Simulation summary

crystal; symmetry; case; method; formation energy [eV]
CaLa2Cu2O6; I4/mmm; neutral O vacancy, site 8g at 0 0.5 0.08, O-rich; r²SCAN; 3.04
Cu2CdGeSeS3; Cm, No. 8; neutral Se vacancy (VSe), Se-rich chemical potentials; r²SCAN; 1.95
In4GeSb2Te; I-42m; neutral Sb vacancy, Sb-rich; r2SCAN+rVV10; 2.57
Bi6TeO12; R-3, No. 148; neutral Te vacancy (VTe), Te-rich chemical potentials; r²SCAN; 8.87
MnPO4; Pnma; neutral P vacancy, P-rich; r2SCAN+U; 11.33
fluorite-type purple gold; -; neutral Al vacancy (VAl), Al-rich chemical potentials; r²SCAN; 1.89
FeCo2B; Pnma, No. 62; neutral Co vacancy (VCo), Co-rich chemical potentials; r²SCAN; 1.58
thortveitite-type In2Ge2O7; C2/m; neutral In vacancy, In-rich; r²SCAN; 9.84
CGT; R-3, No. 148; neutral Ge vacancy (VGe), Ge-rich chemical potentials; r2SCAN+rVV10; 1.48
Y2CdGe2; P4/mbm, No. 127; neutral Y vacancy (VY), Y-rich chemical potentials; r²SCAN; 3.48
eta-Nb3Fe3N; Fd-3m, No. 227; neutral Nb vacancy (VNb), Nb-rich chemical potentials; r²SCAN; 3.26
molybdenum boron carbide; Cmcm, No. 63; neutral B vacancy (VB), B-rich chemical potentials; r²SCAN; 1.01
stillwellite-type barium borophosphate; -; neutral Ba vacancy (VBa), Ba-rich chemical potentials; r²SCAN; 11.63
CaTi5O11; Pnma, No. 62; neutral Ti vacancy (VTi), Wyckoff 8d, x = 0.23, y = 0.58, z = 0.5, titanium-rich growth; r²SCAN; 13.21
wolframite-type scandium orthotantalate; P2/c, No. 13; neutral O vacancy (VO), 4g position, fractional coordinates 0.28, 0.39, 0.06, O-rich chemical potential; r²SCAN; 6.57
Al4B6O15; R3; neutral O vacancy, site 9b at 0.07 0.68 0.26, O-rich; r²SCAN; 6.72
SrMg(SO4)2; R-3; neutral Sr vacancy, Sr-rich; r²SCAN; 11.81
V4P3; Cmcm, No. 63; neutral P vacancy (Vac_P), 4c site (0, 0.7, 0.25), under P-rich conditions; r²SCAN; 2.93
Te3SeO8; P-1, No. 2; neutral O vacancy (VO), 2i site at (0.32, 0.36, 0.07), O-rich conditions; r2SCAN+rVV10; 2.31
Ba6Sr2Mg; C2/m, No. 12; neutral Mg vacancy (VMg), Mg-rich chemical potentials; r²SCAN; 0.35
Sr4Fe4O11; Cmmm; neutral Fe vacancy, site 4h at 0.25 0 0.5, Fe-rich; r2SCAN+U; 6.21
monoclinic vanadium trioxide; -; neutral vanadium vacancy (Vac_V), V-rich chemical potentials; r2SCAN+U; 4.01
Sr2AuN; Cmcm; neutral N vacancy, N-rich; r²SCAN; 0.69
YPt2B; P6_222, No. 180; neutral Pt vacancy (VPt), Pt-rich chemical potentials; r²SCAN; 2.80